{"formula": "InSbTe3", "sg": "R3m", "xc": "r2SCAN+rVV10", "shear modulus of elasticity [GPa]": 11, "Young's modulus E [GPa]": 29.3}
{"formula": "trigonal MnFeSi", "sg": "P-3m1", "xc": "r²SCAN", "shear modulus of elasticity [GPa]": 81, "Young's modulus E [GPa]": 203}
{"formula": "Li3SbO4", "sg": "I-43m", "xc": "r²SCAN", "shear modulus of elasticity [GPa]": 69, "Young's modulus E [GPa]": 169}
{"formula": "orthorhombic La6CoHg2", "sg": "Amm2", "xc": "r²SCAN", "shear modulus of elasticity [GPa]": 14, "Young's modulus E [GPa]": 39}
{"formula": "orthorhombic YSnGe", "sg": "Cmcm", "xc": "r2SCAN+rVV10", "shear modulus of elasticity [GPa]": 47, "Young's modulus E [GPa]": 117}
{"formula": "orthorhombic CaAgIn4", "sg": "Cmcm", "xc": "PBEsol", "shear modulus of elasticity [GPa]": 20, "Young's modulus E [GPa]": 54}
{"formula": "orthorhombic RbAgHfSe3", "sg": "Cmcm", "xc": "r²SCAN", "shear modulus of elasticity [GPa]": 22, "Young's modulus E [GPa]": 54}
{"formula": "hexagonal SrMg2Cu9", "sg": "P6_3/mmc", "xc": "r²SCAN", "shear modulus of elasticity [GPa]": 42, "Young's modulus E [GPa]": 111}